First-principles data

Task: estimate the transition-state theory on rev-vdW-DF2//r²SCAN+rVV10 result for the reaction SiH4(g) → SiH3* + H* (dissociative adsorption; SiH3 goes to the Al adatom and H to the N rest atom) at an adatom and the nearest rest atom (bare Al and bare N) on clean AlN(000-1)-2×2 with Al adatoms (1.00 nm² cell) (remark: r2SCAN+rVV10 missed its lab check on barriers; a lower path may exist).
Answer: log10 of the rate in s⁻¹ per unoccupied site for gas-phase reactant at 1 Torr crossing the barrier at 1600 °C 4.6

Task: estimate the r²SCAN result for a Sc substitutional on Mg in orthorhombic Mg1 O2 Zn1 (Pmc2₁) (ordered alloy).
Answer: Bader charge on Sc for defect charge state q = +1 2.03 e